DFT (PBEsol) run on IrTa (space group #141) finished: single-crystal elastic constant C13 = 221.6 GPa, single-crystal elastic constant C33 = 396.8 GPa, single-crystal elastic constant C44 = 112.9 GPa, Poisson's ratio νH in the Hill approximation = 0.349, longitudinal wave velocity of the polycrystalline aggregate = 4.670 km s⁻¹, polycrystalline shear wave velocity = 2.251 km s⁻¹
BEEF-vdW run on Cs4PtO4, (010) film, about 13 Å thick (on the ordered crystal's own axes), with Se for the outermost O finished: calculated bandgap energy = 0.00 eV
DFT (r2SCAN) run on Heusler ZrAu2In (space group Fm-3m), Zn substituting for Au, 1 in 16 finished: N(E) within ~0.4 eV of EF = 0.363 states/eV per atom
DFT (r2SCAN) run on GaScMg (space group #62) finished: atomic volume = 20.0 A^3/atom